formula	space group	case	theory	remark	smallest-magnitude principal component of A(²⁷Al) [MHz]	²⁷Al principal hyperfine constant Aii (middle in magnitude) [MHz]	aluminum-27 A-tensor principal value with the largest magnitude [MHz]
sapphire (Al2O3)	-	C–vacancy complex (C_O–v_O), charge -1, spin 1/2, about C1 symmetry, nucleus: Al with 5 O at 1.89 to 2.08 Å and 1 C at 1.91 Å, 5.68 Å from the atom with the most spin	HSE	the isotropic part lacks core polarization	104	104	121
Al1 N1	-	C–H complex (C_N–H_i), charge -1, spin 1/2, about Cs symmetry, nucleus: Al with 4 N at 1.85 to 1.90 Å, 4.06 Å from the atom with the most spin, mean of 2 alike	HSE	this charge is never the stable one; the isotropic part lacks core polarization	13.9	13.9	17.2
monoclinic Ga1 In1 O4 Zn1	P2/m	Al–O complex (Al_Zn–O_i), Ga and Zn ordered in rows, charge 0, spin 1/2, about C1 symmetry, nucleus: Al with 5 O at 1.79 to 1.87 Å, part of the defect, 1.79 Å from the atom with the most spin	HSE	this charge is never the stable one; the isotropic part lacks core polarization	-27.4	-29.0	-30.9